Computed values

Au₄CuBi₄ in I4̄2m, #121 by MACE-MPA-0 (machine-learned potential) → B_0 68 GPa
USb₂ (uranium diantimonide) in P4/nmm, #129 by r2SCAN (remark: doubtful: the cells may be in different spin or electronic states, so their differences needn't come from the stated change) → R(589 nm) 49.89 %, real part of the complex refractive index at 589 nm 3.457, k (589 nm) 2.780, real part of the complex refractive index at 193 nm 1.554, k (193 nm) 2.766
Mg2AsP7 in P1, -1% uniaxial strain along [001] by vdW-DF3-opt1 → computed band-gap energy 0.4 eV
ScSiTe3 in R-3 by SevenNet-0+D3(BJ) (machine-learned potential) (remark: without LO-TO splitting) → maximum zone-center phonon frequency (no LO-TO splitting) 443 1/cm
Hg₃SSe₂ in P3m1, #156, +1% axial strain in the [0001] direction by MACE-MPA-0 (machine-learned potential) → E_strained − E_unstrained 0.501 meV atom⁻¹, uniaxial stress (+ tensile, − compressive) 0.546 GPa
Cs₂KIrO₆ in Fm3̄m, #225 by r2SCAN (remark: doubtful) → hole effective mass (harmonic mean over directions) 5.375 m0
Sc₃InO in Pm3̄m, #221, +0.5% axial strain in the [111] direction by OFR2 → density of states within about 0.2 eV of the Fermi energy 0.663 states/eV per atom, E_strained − E_unstrained 0.200 meV atom⁻¹, uniaxial stress (+ tensile, − compressive) 0.868 GPa
NaNbSe₂ in P6̄m2, #187 by LAK → CBM effective mass 0.60 m0
Zr₄NiGaN₂ in P6̄m2, #187 by PET-OMat-S (machine-learned potential) → E_f -1.1 eV atom⁻¹
Ta₂Nb₂CN₃ in Cm, #8, -3% axial strain in the [100] direction by r2SCAN → cell volume per atom 11 A^3/atom
CeAl in Cmcm, #63 by PBEsol → average Fermi velocity 1.770 10⁵ m/s
As2SSe2 in R-3m, +2.4% uniaxial strain along [11-20] by r2SCAN+D3(BJ) → E_strained − E_unstrained 4.257 meV atom⁻¹, uniaxial stress (+ tensile, − compressive) 2.580 GPa
La₂Ru₂Al₂C in C2/m, #12 by r2SCAN → density of states within about 0.2 eV of the Fermi energy 0.538 states/eV per atom
Sr₂IrRhZn₄ in Amm2, #38, [001], [100] shear strain component = +2.25% by HISS → density of states within about 0.2 eV of the Fermi energy 0.415 states/eV per atom, E_strained − E_unstrained 0.484 meV atom⁻¹, shear stress 0.315 GPa
Ca₂BiI in Imma, #74 by r2SCAN → hole effective mass (harmonic mean over directions) 0.275 m0, ΔE relative to the R3̄m configuration 34.59 meV atom⁻¹
Mg₅ZnSTe₅ in P3m1, #156 by PBEsol → CBM effective mass 0.17 m0